Computed values

Al2Cu (#164) (+0.5% strain applied along the [1-100] axis) was studied in PBEsol, where its lowest optical phonon frequency at Γ (imaginary shown as negative) equals 159.4 cm-1.
Within BLYP+D3(BJ), NaNO2 (Imm2) is found to have a lowest optical phonon frequency at Γ (imaginary shown as negative) of 152.1 cm-1.
Ga2AsSb (P3m1) (on the lattice of In2AsSb) was studied in PET-MAD-S 1.6 (machine-learned potential), where its lowest optical phonon frequency at Γ (imaginary shown as negative) equals 61.82 cm-1.
In2GaN3 (#164) (ε_biax = +1.5% in the (10-10) plane) was studied in GFN1-xTB (tight binding), where its lowest optical phonon frequency at Γ (imaginary shown as negative) equals 80.00 cm-1.
wurtzite gallium mononitride (#186) was studied in PW91, where its lowest optical phonon frequency at Γ (imaginary shown as negative) equals 132.8 cm-1.
InBNSb (#156) was studied in MACE-MPA-0 (machine-learned potential), where its lowest optical phonon frequency at Γ (imaginary shown as negative) equals 63.58 cm-1.
cubic strontium dichloride (ε_biax = +1% in the (001) plane) was studied in r2SCAN+D3(BJ)-ATM, where its lowest optical phonon frequency at Γ (imaginary shown as negative) equals 138.6 cm-1, its mean electronic dielectric constant ε∞ equals 2.766, its zero-frequency electronic refractive index (directional average) equals 1.663 and its linear birefringence (e-ray index minus o-ray index) equals -0.003. As measured, unstrained SrCl2 (Fm-3m) has a refractive index of 1.65 (at 589 nm). As measured, unstrained SrCl2 (fluorite, Fm-3m) has an electronic permittivity of 2.7 (80 K).
Within MACE-MPA-0 (machine-learned potential), Rb3CrF6 (#139) is found to have a lowest optical phonon frequency at Γ (imaginary shown as negative) of -101.5 cm-1.
Within PBEsol, MgCdSe2 (R3m) is found to have a lowest optical phonon frequency at Γ (imaginary shown as negative) of 42.39 cm-1.
wurtzite indium monophosphide (#186) (ε_biax = +2% in the (0001) plane) was studied in rSCAN, where its lowest optical phonon frequency at Γ (imaginary shown as negative) equals 60.81 cm-1.
Within GFN1-xTB (tight binding), rock-salt TiN (Fm-3m) (-3.6% uniaxial strain along [111]) is found to have a lowest optical phonon frequency at Γ (imaginary shown as negative) of 294.7 cm-1.
Within MACE-MPA-0 (machine-learned potential), GdRu3Si2 (#191) is found to have a lowest optical phonon frequency at Γ (imaginary shown as negative) of 56.33 cm-1.
Within LDA, ordered GaP0.5Sb0.5 (#156) is found to have a lowest optical phonon frequency at Γ (imaginary shown as negative) of 50.70 cm-1.
Within MACE-MPA-0+D3(BJ) (machine-learned potential), YNbO4 (P-4m2) is found to have a lowest optical phonon frequency at Γ (imaginary shown as negative) of -165.4 cm-1.
Within PET-OMat-S (machine-learned potential), MnCoB (#62) (remark: not the ground state) is found to have a lowest optical phonon frequency at Γ (imaginary shown as negative) of 181.5 cm-1.
PdTe2 (P-3m1) (+3.38% shear strain between [1-100] and [0001]) was studied in PET-OMAD-S (machine-learned potential), where its lowest optical phonon frequency at Γ (imaginary shown as negative) equals 72.51 cm-1.
Ca2ScTaO6 (#87) was studied in PET-OMat-S (machine-learned potential), where its lowest optical phonon frequency at Γ (imaginary shown as negative) equals -148.1 cm-1.
Within PET-OMat-S (machine-learned potential), Fe2RuNi2 (#107) is found to have a lowest optical phonon frequency at Γ (imaginary shown as negative) of 107.5 cm-1.
Within PBEsol, K5AgSe3 (#189) is found to have a lowest optical phonon frequency at Γ (imaginary shown as negative) of 24.23 cm-1.
CaPbTi2O6 (Pmm2) was studied in MACE-MPA-0 (machine-learned potential) (remark: doubtful: it relaxed to a cell whose proportions differ from the given one's by over 8%), where its lowest optical phonon frequency at Γ (imaginary shown as negative) equals 76.81 cm-1.
NiCuAl2 (P4/mmm) (+2% uniaxial strain along [001]) was studied in PET-OMat-S (machine-learned potential), where its lowest optical phonon frequency at Γ (imaginary shown as negative) equals 142.6 cm-1.
Within GFN1-xTB (tight binding), GaAlAs2 (P3m1) (-1% biaxial strain in the (0001) plane) is found to have a lowest optical phonon frequency at Γ (imaginary shown as negative) of 41.97 cm-1.
Within PET-OMat-S (machine-learned potential), ordered ZnS0.5Te0.5 (#156) (ε_biax = -0.75% in the (11-20) plane) is found to have a lowest optical phonon frequency at Γ (imaginary shown as negative) of 41.50 cm-1.
Au5HCl4 (#139) was studied in rVV10, where its lowest optical phonon frequency at Γ (imaginary shown as negative) equals -525.9 cm-1.
SnMoS4 (P-6m2) (+4.5% uniaxial strain along [0001], other dimensions held) was studied in LDA, where its lowest optical phonon frequency at Γ (imaginary shown as negative) equals -32.09 cm-1.
CdZnSSe (#160) was studied in optB88-vdW, where its lowest optical phonon frequency at Γ (imaginary shown as negative) equals 38.81 cm-1.
ZrSiN2 (#123) was studied in PET-MAD-S 1.6 (machine-learned potential), where its lowest optical phonon frequency at Γ (imaginary shown as negative) equals -448.7 cm-1.
Within LDA, ordered Sn0.5Ge0.5O (#129) (ε_biax = +1.5% in the (001) plane) is found to have a lowest optical phonon frequency at Γ (imaginary shown as negative) of -42.35 cm-1.
Mn2Au (I4/mmm) was studied in SevenNet-0 (machine-learned potential) (remark: not the ground state; doubtful: it relaxed to a cell whose proportions differ from the given one's by over 8%), where its lowest optical phonon frequency at Γ (imaginary shown as negative) equals 132.0 cm-1.
tantalum monoarsenide (#109) was studied in r²SCAN, where its lowest optical phonon frequency at Γ (imaginary shown as negative) equals 123.7 cm-1.
Within r²SCAN, Sc2InN3 (#123) (+3% strain applied along the [001] axis) is found to have a lowest optical phonon frequency at Γ (imaginary shown as negative) of 92.78 cm-1.
LiAg2 (#10) (+1% strain applied along the [010] axis) was studied in SevenNet-l3i5 (machine-learned potential), where its lowest optical phonon frequency at Γ (imaginary shown as negative) equals 50.32 cm-1.